First-principles data

Compound, Space group, Case, Functional, Result
ordered In1.5Al0.5F3, Fmmm, -, DFT (r2SCAN), distance between the nearest aluminum and fluorine atoms 1.81 Å; distance between the nearest indium and fluorine atoms 2.62 Å
ordered ZrGe0.5Si0.5S, P-4m2, -, DFT (r2SCAN), elastic stiffness constant C11 257 GPa; elastic stiffness constant C12 70.2 GPa; elastic stiffness constant C13 77.1 GPa; elastic stiffness constant C33 219 GPa; elastic stiffness constant C44 85.2 GPa; elastic stiffness constant C66 116 GPa
Ti4VSi3, I4/mcm, -, DFT (r2SCAN), shear modulus 94.0 GPa; elastic modulus 236 GPa; Poisson ratio (ν) 0.26; calculated density 4.63 g/cm^3; bulk modulus −V(∂P/∂V) 162 GPa; universal anisotropic index 0.47
Sr5In4Bi5, P4nc, -, r2SCAN+rVV10, N(E_F) including spin-orbit coupling 0.43 per eV per atom
TlPuSbO6, Cm, -, DFT (r2SCAN), electron DOS mass m_de 7.9 m0; effective density of states for electrons at T = 300 K 5.6e+20 cm⁻³; E(next same-spin CB) − E(lowest CB) 0.00 eV; exchange splitting between the conduction band minima of the two spin channels 0.52 eV; hole effective mass m_p* 13 m0; density of states effective mass of holes 6.7 m0
Rb2CeNpS6, Fm-3m, -, r2SCAN+rVV10 shifted to the HSE06 gap, zero-frequency electronic refractive index 3.36; clamped-ion dielectric permittivity ε(∞) 11.3; n at 589 nm 2.24; direct absorption onset at α = 1 μm⁻¹ 0.82 eV; calculated onset–gap separation (E_onset − E_gap) 0.02 eV; direct absorption onset at α = 10 μm⁻¹ 0.91 eV
C12H16ClN3O2S, P-1, -, hybrid DFT (HSE06), calculated smallest direct gap 4.24 eV; calculated band gap including spin-orbit coupling 4.22 eV
TaMnNiPt, Pmmm, -, DFT (r2SCAN), "plasma frequency 4.03 eV; root mean square (RMS) electron velocity on the Fermi surface 5.46 ×10⁵ m/s; ρ·λ 18.3 ×10⁻¹⁶ Ω m²; minimum plasma energy ħω_p 3.75 eV; ω_p,max 4.19 eV; product of resistivity and electron mean free path along the most favourable axis 16.8 ×10⁻¹⁶ Ω m²"
Ba2Pd6BAs, R-3m, -, DFT (r2SCAN), Ba 5p electron count per atom (filled states) 6.0; normalized first moment of the occupied Ba 5p projected density of states about E_F -13.44 eV; Pd 4d electron count per atom (filled states) 9.4; normalized first moment of the occupied Pd 4d projected density of states about E_F -2.93 eV; B 2p electron count per atom (filled states) 2.5; normalized first moment of the occupied B 2p projected density of states about E_F -4.17 eV
full-Heusler Fe2CrGa, -, -, DFT (r2SCAN), formation energy per atom 0.08 eV per atom
LaCrRuP2, I-4m2, -, DFT (r2SCAN), Ru 4d electron count per atom (filled states) 7.4; normalized first moment of the occupied Ru 4d projected density of states about E_F -3.02 eV; P 3p electron count per atom (filled states) 3.5; normalized first moment of the occupied P 3p projected density of states about E_F -4.30 eV
WNiPd, Cmcm, -, DFT (r2SCAN), distance between the nearest tungsten and nickel atoms 2.53 Å; distance between the nearest tungsten and palladium atoms 2.64 Å
V5Rh6Ge, Immm, -, DFT (r2SCAN), elastic stiffness constant C11 304 GPa; elastic stiffness constant C12 173 GPa; elastic stiffness constant C13 171 GPa; elastic stiffness constant C22 370 GPa; elastic stiffness constant C23 176 GPa; elastic stiffness constant C33 328 GPa
La4CBiSb, Cmcm, -, r2SCAN+rVV10, N(E_F) including spin-orbit coupling 0.55 per eV per atom
Ba2Pd3CuSb4, P-4m2, -, DFT (r2SCAN), "ε″ (interband, 0.5 eV) 53; ε″ (interband, 0.75 eV) 33; ε″ (interband, 1 eV) 24; ε″ (interband, 1.25 eV) 17; ε″ (interband, 1.5 eV) 10; ε″ (interband, 2 eV) 6.5"
Hg3(BO3)2, R-3c, -, r2SCAN+rVV10, unsigned quadrupole coupling constant (QCC) of O 5.34 MHz; highest NQR transition frequency for O 1.53 MHz
Ba2CmSbO6, R-3, -, DFT (r2SCAN), m_h (∥ ab) 1.8 m0; hole effective mass along the c axis 1.4 m0
SrGaN, P4/nmm, -, DFT (r2SCAN), atomic volume 18.7 A^3/atom
IrPdZnAl, P4mm, -, DFT (r2SCAN), N(E_F) including spin-orbit coupling 0.20 per eV per atom
CaNi4Zn, F-43m, -, DFT (r2SCAN), average Ca Bader charge 1.27 e; average Ni Bader charge -0.36 e; average Zn Bader charge 0.17 e
Ca2CuAl7, P-4m2, -, DFT (r2SCAN), unscreened intraband plasma energy 4.25 eV; lowest unscreened intraband plasma energy over electric-field directions 1.76 eV; lowest-energy plasmon 13.53 eV; opaque-surface solar absorptance α_sol 39 %; visible transmittance T_vis at a film thickness of 10 nm 14 %; bandwidth of hyperbolic dispersion 0.23 eV
lepidocrocite (FeO(OH)), Cmc2_1, -, r2SCAN+U+rVV10, average Fe Bader charge 1.94 e; average O Bader charge -1.29 e; average H Bader charge 0.64 e
K2MnNp2Se6, C2/m, 237Np Mössbauer spectrum, r2SCAN+rVV10, Np Mössbauer isomer shift with respect to NpAl2 1 mm/s
PrP3O9, C222_1, -, DFT (r2SCAN), electron effective mass along the c axis 0.60 m0; effective electron mass in the a direction 0.71 m0; b-axis electron effective mass 0.78 m0